formula, symmetry, system, functional, remark, result
gas-phase ion-pair formation e⁻ + SiMe3(NMe2) → SiMe2(NMe2)⁺ + CH3⁻ + e⁻, -, -, PBE0-D3(BJ)//ωB97X-D3(BJ), not checked against measurements, thermodynamic energy threshold E_thr at 0 K 9.26 eV
InGaZnO4, "P2/m, no. 10", "nearest-neighbor F_i–F_i pair, Ga and Zn ordered in rows, charge -2, on the O site with 2 Ga at 1.90 Å and 2 Zn at 1.99 to 2.34 Å, atom: F with 1 Ga at 1.87 Å, 2 Zn at 1.99 to 2.18 Å and 2 O at 2.37 to 2.42 Å, part of the defect", r²SCAN ΔSCF, "such values missed their lab check, which had only other elements", F 1s XPS chemical shift vs. F on the O site (q = +1) -2.09 eV; F 1s initial-state CLS vs. F_O (q = +1) -2.51 eV; final-state relaxation contribution to the F 1s BE shift (reference: F on the O sublattice at charge +1) 0.42 eV
C2/m β-Ga2O3 with 5.56% S-for-O substitution (3.2×10²¹ dopants per cm³), -, "periodic array of neutral dopants, site beside 3 Ga (1 of them tetrahedral), at the undoped r2SCAN lattice, no spin-orbit coupling", HSE06 on r²SCAN geometries, not checked against measurements, "ΔE_CBM (doped minus undoped, host cores aligned) 0.254 eV; conduction-band-edge spectral weight after doping 94 %; sulfur character of the conduction band edge 3.0 %"
"SiMe3F adsorbed on Ru(0001), with a quarter layer of O in hcp hollows (2×2)", -, "coverage 0.99 per nm², intact", rev-vdW-DF2, not checked against measurements, "adsorption energy, defined as E(adsorbate/surface) − E(surface) − E(free adsorbate) -0.67 eV"
hydroxylated m-HfO2(-111) slab with 2.3 singly coordinated and 2.3 bridge-bonded OH groups per nm² of surface, -, "surface Hf atom (bonded to 6 O, and to P of the adsorbate; 1.8 Å below the adsorbate-free surface's top heavy atom) beside intact adsorbed PH3, coverage 0.76 per nm²", PBEsol ΔSCF on r²SCAN+rVV10 geometries, "its lab check passed, but had no case like this; its calibration, in a metal, may not carry over; less sure for a transition metal in a compound", hafnium 4f7/2 ionisation energy referred to the adsorbate-free surface's vacuum level after calibration against a single measured line 21.06 eV
bimolecular gas-phase insertion step SiF2 + TiI4 → Ti(SiF2I)I3, -, -, PBE0-D3(BJ)//ωB97X-D3(BJ), the same calculation in ωB97M-V missed its lab check on activation energies, "enthalpy of activation at 298 K (singlet pathway, from separated reactants) -14.5 kJ/mol"
single C atom inserted into amorphous Ru50Ta50, -, "in one cell, at the most stable site, with nearby atoms Ru 2.10, Ta 2.14, Ta 2.15, Ru 2.17, Ta 2.17, Ta 2.21 Å away, without zero-point energy", PBEsol on rescaled r²SCAN geometries, not checked against measurements; a learned potential made the glass, "solution energy at the most stable site (per atom, from diamond) -0.91 eV"
an O vacancy near the interface of amorphous Al2O3 on amorphous InGaZnO4, -, "5.1 Å into the amorphous InGaZnO4 from interface 1, at a site bonded to 2 Ga + 2 Zn", HSE06, one site in one model; shallow levels aren't counted; includes a wider rearrangement of the stack; a lower structure may be missing, stable charge state across the a-InGaZnO4 band gap 2 e
Si(111) with one H bonded to every outermost Si atom, -, "etch step (*Si)GeH2F → *SiH + GeHF(g) (GeHF leaving), 1.15 nm² cell", r²SCAN+rVV10, other bonds change too; the saddle covers only a later part of the step, "silicon-hydrogen distance in the transition-state geometry, for the bond that forms 1.81 Å; r(Ge-H) at the TS, bond broken 1.69 Å; r(Ge-Si) at the TS, bond broken 2.74 Å; lower-bound estimate of the imaginary harmonic frequency at the transition state 28 1/cm"
gas-phase reaction Ir(thd)(C2H4)2 + NH3 → Ir(NH2)(C2H4)2 + Hthd, -, "thd: 2,2,6,6-tetramethyl-3,5-heptanedionato", ωB97M(2)//PBE0-D3(BJ), not checked against measurements, ΔH_298K for the reaction 182.8 kJ/mol
the gas-phase dissociation CuCl(N2) → CuCl + N2, -, -, CCSD(T)//ωB97X-D3(BJ), not checked against measurements, bond dissociation energy at 0 K 1.21 eV
amorphous Ga-Zn oxide (Ga:Zn = 1:2), -, "O atom (bonded to 2 Ga and 2 Zn; to 1 Ga and 2 Zn without the defect; 2.44 Å from the defect) at interstitial H (charge -1; as H on metal; nearest metals Ga at 1.6 Å, Zn at 1.8 Å, Zn at 2.8 Å, Ga at 2.9 Å and Ga at 2.9 Å)", r2SCAN, "not checked against measurements; a learned potential made the glass; usually not the lowest form at this charge; without the cell's charged background, about 0.2 eV higher per unit of positive charge; with the core hole its sign may differ", "ΔEB(O 1s, initial state) with respect to the pristine-film O average -0.47 eV; ΔEB(O 1s, initial state) with respect to the same site in the defect-free cell -0.13 eV"
*CHCHCHCCHC + *O → *CCHCHCCHC + *OH on Rh(111), -, -, rev-vdW-DF2, -, "C-H bond length in the transition state (breaking bond) 1.41 Å; H–O distance in the transition state, forming bond 1.31 Å; magnitude of the imaginary frequency at the transition state in the rigid-slab approximation 1705 1/cm; net charge on the adsorbate at the saddle point (Bader partitioning) -1.38 e; zero-point energy contribution to the forward activation barrier -0.15 eV"
"loss of one H atom from adsorbed CHCHCHC to the Al/Ir-terminated IrAl(110) surface, leaving CCHCHC* and H*", -, -, r²SCAN+rVV10//rev-vdW-DF2, the same calculation in rev-vdW-DF2 missed its lab check, "forward barrier Ea,fwd, referenced to the adsorbed reactant 0.28 eV"
"initially bare Si0.5Ge0.5(100), with buckled dimers (p(2×2)), after adsorbing 3.3 F per nm²", -, 1.23 nm² cell, HSE06//r²SCAN+rVV10, one random arrangement of the alloy; r2SCAN+rVV10 missed its lab check on level shifts, highest occupied state of the slab's upper half relative to the vacuum level -6.09 eV; E_CBM − E_vac for the slab's top half -5.21 eV
diamond-cubic Ge, Fd-3m, "Cu on Ge's site, in its lowest form at each charge", r2SCAN, the spin is unsure, "relaxation volume ΔV_rel of the -1 charge state, Fermi energy at the valence band edge -4.5 Å^3; relaxation volume (charge state -1, electron reservoir at the CBM) -11.9 Å^3; min. slope of formation energy vs. (001) biaxial tensile strain across orientational variants of the defect, q = -1, EF = VBM -91 meV/%; (dE_f/dε_∥)_max over orientations, (001) biaxial strain, tension positive, q = -1, EF = E_VBM 85 meV/%; rate of change of the formation energy with uniaxial-stress tensile strain along [110], q = -1, Fermi energy at the valence band edge, lowest value over orientations -45 meV/%; max. dE_f/dε over orientations (uniaxial stress ∥ [110], tensile ε > 0, q = -1, EF = E_VBM) 42 meV/%"
clean InP(110), -, "C atom (in C2H6N; bonded to 3 H and N; one of 2 alike) of the adsorbed product of the step Hf(NMe2)4 → Hf(NMe2)3* + NMe2*, coverage 0.68 per nm²", r²SCAN on r²SCAN+rVV10 geometries, the product may have lower forms, "Bader charge on C in the ground state 0.35 e; QTAIM charge of C in the presence of the core hole, including the hole's charge -0.76 e; Bader electrons gained by the adsorbate upon core-hole creation (overestimates the charge transfer) 0.20; CLS_max − CLS_min for C 1s over like atoms (initial state) 0.09 eV"
gas-phase TS for protolytic formation of Sc(HCOO)Br2 from ScBr3 and HCOOH with release of HBr, -, singlet path, ωB97X-D3(BJ), -, bond-breaking Sc···Br distance 2.70 Å; MBO(Sc–Br) for the breaking bond 0.50; bond-breaking H···O distance 1.56 Å; MBO(H–O) for the breaking bond 0.11; d(Sc–O) of the forming bond 2.06 Å; Mayer bond order (MBO) of the Sc–O bond being formed 0.84
clean Pt(111), -, "one impact of a neutral 14.3 eV Xe atom, incident at 45° from the normal, on a line that passes 1.17 Å from Pt at the top and 1.94 Å from Pt at the top, slab at 0 K, depths below the host's highest atom, negative above it", r²SCAN molecular dynamics, "one trajectory, not a mean", "E_kin,slab(t = 314 fs) 2.44 eV"
water attack facilitated by H3PO4(aq) on the SiN_x model cluster Si(NH2)3-NHSi(OH)3 with rupture of the Si–N bond, -, "3 further explicit waters, etchant at 1 mol/L, associative path", r²SCAN-D4/SMD//B3LYP-D4, "this method missed its lab check; probably overstates the barrier, as another protonated group would leave first; another path, with a much lower barrier, may be taken instead; ωB97M-V's Si-N barriers are far below those from measured etch rates", "Gibbs free energy barrier at 25 °C (largest rise from the reactants or any preceding minimum, including off-path minima) 88.8 kJ/mol; per-bond log10 TST rate (rate in s⁻¹) for 1 M etchant at T = 25 °C -2.8"
gas-phase reaction Zn(NEtMe)2 → ZnH(NEtMe) + MeN=CHMe, -, -, r²SCAN-D4//PBE0-D3(BJ), not checked against measurements, single-step enthalpy barrier at 298 K 156.1 kJ/mol
amorphous In-Ga-Zn-O (In:Ga:Zn = 3:1:2), -, "O atom (bonded to 1 In, 1 Ga and 2 Zn at 1.89 to 2.34 Å), defect-free, quenched sample 7", r2SCAN, "such values missed their lab check; a learned potential made the glass; the sign means little, as η is near 1", ¹⁷O quadrupole coupling C_Q (eQV_zz/h) 2.10 MHz; asymmetry parameter of the nuclear quadrupole interaction 0.96
gas-phase dissociative electron attachment e⁻ + Bi(NMe2)2 → Bi(NMe2) + NMe2⁻, -, -, ωB97M-V//ωB97X-D3(BJ), not checked against measurements; a ground state's spin is unsure, thermodynamic energy threshold E_thr at 0 K 0.97 eV
polar orthorhombic (Pca21) ZrO2 with Ti on 6.25% of the cation sites, -, "(111) film at -3% biaxial strain, one quasi-random Zr30Ti2O64 cell, single domain, axis 1 the long one and 3 along the polarization as counted from fluorite", r²SCAN+rVV10, -, e33 (clamped-ion) 0.67 C/m2; ionic contribution to the piezoelectric coefficient e33 -3.44 C/m2; clamped-ion elastic modulus C33 450 GPa